Computed values

compound  space group  system  method  remark  result
bare β-Si3N4 (0001) surface  -  F atom (in F3W; bonded to W, and to Si of the surface) of the adsorbed product of the step WF5* → WF4* + F* (earlier: WF6 dissociates at its bond to F), adsorbed at a surface density of 0.67 × 10¹⁴ per cm²  HSE06 ΔSCF on r²SCAN+rVV10 geometries  not checked against measurements; the surface is metastable, as it has a lower form; the product may have lower forms  F 1s XPS chemical shift referenced to the F atom bonded to W in the free WF6 molecule -1.33 eV
the reaction cyclo[CH(SiI3)CHCHCHCH]* → (Cp)* + SiI3* on Si-terminated HfSi(210) (axes b < c < a)  -  -  harmonic transition-state theory on optB88-vdW//rev-vdW-DF2  the same calculation in rev-vdW-DF2 missed its lab check on barriers; an adsorbate has partly split; it probably has a faster way to split; further bonds break past the saddle  base-10 logarithm of the per-site reverse rate constant in s⁻¹ at 300 °C and unit coverages -4.2
amorphous In-Ga-Zn oxide (In:Ga:Zn = 1:3:2)  -  O atom (bonded to 2 Ga and 1 Zn; 3.71 Å from the defect) at an O vacancy (charge +2; the missing O was bonded to 3 Ga and 1 Zn; nearest metals Ga at 2.1 Å, Ga at 2.3 Å, Ga at 2.3 Å, Zn at 2.4 Å and Ga at 3.0 Å)  LAK on r²SCAN geometries  such values missed their lab check; a learned potential made the glass  electric quadrupole coupling constant C_Q of the O-17 nucleus 5.44 MHz
tetragonal polymorph of Hf0.25Zr0.75O2 (P42/nmc) with silicon replacing 3.12% of the host cations  -  σ = 0, single SQS configuration, Zr24Hf7SiO64  r²SCAN+rVV10  -  effective CN of Si 4.0; mean interatomic distance from Si to its bonded neighbors 1.677 Å; effective CN of Zr 6.6; mean interatomic distance from Zr to its bonded neighbors 2.147 Å; effective CN of Hf 6.6; mean interatomic distance from Hf to its bonded neighbors 2.140 Å
cubic O3Y2  -  Cu_Y, 6-fold O-coordinated Y site, mean distance 2.28 Å, total magnetic moment 1 μB for q = +1 and 2 μB for q = 0, metastable configuration for q = +1  r²SCAN  may be a broken-symmetry spin state; the host also self-traps holes; such energies were too low in their lab check  optical ionization energy (vertical) for hole detrapping from charge +1 1.11 eV
reaction Si3H8* → SiH3SiH2* + SiH3* on Ru/Si-terminated CsCl-type RuSi(110) precovered with 7.2 Cl per nm²  -  0.97 nm² surface supercell  rev-vdW-DF2  not checked against measurements; the surface itself rearranges; the layer rearranges into a higher form than its reference, and a lower one may exist; it may split as it lands; an adsorbate has partly split  reaction energy E_rxn, non-interacting separate adsorbates 0.00 eV
Hf  P63/mmc  Si_Hf  RPBE on r²SCAN geometries  not checked against measurements  Si defect formation energy (reference: elemental bulk Si) -0.50 eV
ferroelectric LiNbO3  R3c  Pt_Nb  HSE06  this charge state isn't settled  r_min(Pt–O), charge state q = +4 1.91 Å; Pt displacement from the ideal lattice site, charge state +4 0.22 Å; r_min(Pt–O), charge state q = +3 1.92 Å; Pt displacement from the ideal lattice site, charge state +3 0.21 Å; r_min(Pt–O), charge state q = +2 1.91 Å; Pt displacement from the ideal lattice site, charge state +2 0.22 Å
zinc blende BN  -  Mg_B-Si_B pair, charge 0, C1 but nearly Cs symmetry, atom: the defect's Si, with 4 N as neighbours  r²SCAN  -  Einstein wavenumber ν̃_E in the stiffest direction with the remaining atoms held fixed 732 cm^-1; ν̃_E (intermediate-stiffness axis, all other atoms fixed) 684 cm^-1; single-atom vibrational frequency in the softest direction with all other atoms frozen 676 cm^-1
splitting of AlH(CH3)2F* into AlH(CH3)F* + CH3* on the mixed aluminum/ruthenium-terminated RuAl(110) surface  -  -  r²SCAN+rVV10//rev-vdW-DF2  the same calculation in rev-vdW-DF2 missed its lab check; the slab's lower magnetic state isn't used  activation energy from the adsorbed reactant 0.28 eV
amorphous Al2O3 on amorphous In3GaZn2O8  -  O atom (bonded to 1 H at 0.97 Å and 2 In at 2.10 to 2.15 Å; bonded to the added H; 1.1 Å into the amorphous In3GaZn2O8 from the interface) at an O vacancy with added 2 H (charge +4; 2.3 Å into the amorphous In3GaZn2O8 from the interface) in a stack  r²SCAN ΔSCF on HSE06 geometries  atoms' shifts narrowly missed their lab check; one small model of the interface; includes a wider rearrangement of the stack; an unsure alignment; the passivant doesn't stay bonded at the defect; the defect has rebonded away from its first site  O 1s binding energy shift relative to the average inside the defect-free amorphous In3GaZn2O8 2.46 eV
diamond cubic Si  Fd-3m  Ag_Si, charge +1, spin 1, about Cs symmetry, nucleus: Si with 4 Si at 2.35 to 2.36 Å, 5.84 Å from the atom with the most spin, mean of 4 alike  PBEsol on HSE06 geometries  the ground state is unsure; the isotropic part lacks core polarization  ²⁹Si isotropic hf coupling (A_xx + A_yy + A_zz)/3 -3.44 MHz; ²⁹Si dipolar hyperfine coupling T (A∥ = a_iso + 2T) -1.15 MHz
amorphous InGaZnO4 surface carrying 6.9 × 10¹⁴ OH/cm²  -  band of the C-C stretch of CH3 bonded to C (mixed with the rock of CH3 bonded to C; the 2nd highest in wavenumber of 3 such; one mode per cell) at the reacting site before the step O-H* + O-SiH2(NHtBu)* → (O)2SiH2* + tBuNH2 (earlier: SiH2(NHtBu)2 binds at O-H and loses NHtBu as tBuNH2), 1.2 nm² supercell  rev-vdW-DF2  one small patch, and a learned potential made the glass  ⟨d⟩ of the stretching bonds 1.537 Å
gaseous MoMe2  -  name: dimethylmolybdenum  G0W0@ωB97X-D3(BJ)//ωB97X-D3(BJ)  not checked against measurements  IE of occupied level 7, numbered from the top with degenerate levels merged 10.2 eV; IE of occupied level 8, numbered from the top with degenerate levels merged 13.5 eV; IE of occupied level 9, numbered from the top with degenerate levels merged 13.8 eV; IE of occupied level 10, numbered from the top with degenerate levels merged 21.3 eV
protolysis reaction Sn(CH3)4(g) + CH3C(O)OH(g) → Sn(CH3C(O)O)(CH3)3(g) + CH4(g)  -  -  ωB97X-D3(BJ)  -  r(Sn–O) for the bond formed in the first product 2.06 Å; MBO of the newly formed Sn–O bond in product 1 0.78; charge on Sn in the first product from Hirshfeld population analysis 0.59 e; r(H–C) for the bond formed in the second product 1.10 Å; H-C Mayer BO (bond formed, product 2) 1.00
reactant-side complex (WF6 + Si(NH2)(OSiH3)3 → W(NH2)F5 + SiF(OSiH3)3, gas phase)  -  singlet; second reactant: a molecular model of an amino group on oxide; surface modeled: silicon oxynitride  PBE0-D3(BJ)//ωB97X-D3(BJ)  not checked against measurements  enthalpy minus the summed enthalpies of the isolated reactants, all at 298 K -31.6 kJ mol⁻¹